Computed values

According to r²SCAN+rVV10, AlGeBi in P2/m has a formation enthalpy of 0.05 eV per atom.

According to r²SCAN+rVV10, VPt2Sb3 in Pm has a formation enthalpy of -0.48 eV per atom.

According to r²SCAN+rVV10, CdMn3S4 in P3m1 has a formation enthalpy of -1.01 eV per atom.

At the r2SCAN level, Sc2InN2 in P4/nmm shows a formation enthalpy of -1.73 eV per atom.

According to r2SCAN, bismutocolumbite (BiNbO4) has a formation enthalpy of -2.30 eV per atom.

At the optB86b-vdW level, BiAlO3 in Cm shows a formation enthalpy of -2.26 eV per atom.

At the r2SCAN level, Co2IrSn in R-3m shows a formation enthalpy of -0.08 eV per atom.

According to r²SCAN+rVV10, In2GePo in I-42d has a formation enthalpy of -0.12 eV per atom.

According to r²SCAN+D4, ZrIBr in R3m has a formation enthalpy of -1.24 eV per atom.

At the r2SCAN level, CrIr2MoO10 in Pc shows a formation enthalpy of -1.38 eV per atom.

According to r2SCAN, LuMoGe in Pnma has a formation enthalpy of -0.56 eV per atom.

At the r2SCAN level, Ni5Si3 in P63/mcm shows a formation enthalpy of -0.48 eV per atom.

According to r2SCAN, Sr2Fe3O6Te in I-42m has a formation enthalpy of -2.04 eV per atom.

At the r²SCAN+rVV10 level, PtOF2 in Pbcn shows a formation enthalpy of -1.16 eV per atom.

At the r2SCAN level, RbTiF4 in P4/nmm shows a formation enthalpy of -3.53 eV per atom.

According to r2SCAN, Ga2TaO5 in P1 has a formation enthalpy of -2.43 eV per atom.